According to r2SCAN meta-GGA, a neutral Cu interstitial in triclinic MgPb7Se8 (P-1) (32-atom cell) has a maximum host-atom displacement of 0.252 angstrom.
According to r2SCAN meta-GGA, a neutral N self-interstitial in tetragonal NbCrN (P4/nmm) (24-atom cell) has a maximum host-atom displacement of 0.275 angstrom.